First-principles data

## 16-formula-unit anatase TiO2 supercell with 1 Hf substituted for Ti, stress-free, space group P-4m2, the ideal anatase cell's axes a ≤ b, single domain at 0 K and fixed strain
r2SCAN+rVV10 with PBEsol's Born charges and ε∞ results
remark: this method missed its lab check
differential permittivity along b averaged over fields from −1 to +1 MV/cm: 60.9
induced dielectric polarization P_ind (E ∥ b, 1 MV/cm): 5.31 μC cm⁻²
stored energy density at 1 MV/cm along the b axis: 2.63 J/cm³

## bare Cu(100), ordered monolayer of the carboxylic acid C9H18O2 (R-COOH → RCOO* + ½ H2, R = octyl), 5.26 molecules per nm², 2 per cell
BEEF-vdW on rev-vdW-DF2 geometries results
remark: not checked against measurements
reaction energy per molecule relative to the uncoated surface and gas-phase molecules (negative = favorable): -1.05 eV
WF of the uncoated surface: 4.74 eV

## gaseous CuF(vtms), name: fluoro(vinyltrimethylsilane)copper
binary-encounter-Bethe (BEB) theory on Hartree-Fock orbitals with an ωB97M-V threshold results
remark: not checked against measurements; its ionization threshold is unsure; Hartree-Fock's electronic state may differ from DFT's
maximum total electron ionization cross section σ_max: 18.2 Å²
position of the maximum in the electron ionisation cross-section: 92 eV

## pair of neutral Cu and Ge atoms in vacuum, lowest state identified, atoms colliding head-on, vs. initial relative kinetic energy
scalar-relativistic CCSD(T) results
remark: not checked against measurements
minimum internuclear distance at a collision energy of 1 eV: 1.707 Å
minimum internuclear distance at a collision energy of 3 eV: 1.617 Å
minimum internuclear distance at a collision energy of 10 eV: 1.442 Å
minimum internuclear distance at a collision energy of 30 eV: 1.230 Å
minimum internuclear distance at a collision energy of 100 eV: 0.994 Å
minimum internuclear distance at a collision energy of 300 eV: 0.785 Å